{"formula": "HfV₂CrC₄", "sg": "No. 160", "xc": "r2SCAN", "net magnetic moment μ [Bohr magnetons per atom]": 0.26}
{"formula": "Nb₂MnSe₄", "sg": "No. 12", "case": "spins ferromagnetic", "xc": "AM05", "net magnetic moment μ [Bohr magnetons per atom]": 0.62}
{"formula": "TaRuNi₄", "sg": "No. 216", "xc": "HSE06", "net magnetic moment μ [Bohr magnetons per atom]": 0.56}
{"formula": "Sr₂CrTaO₆", "sg": "No. 127", "case": "spins alternating (100) planes", "xc": "PBEsol", "net magnetic moment μ [Bohr magnetons per atom]": 0.00}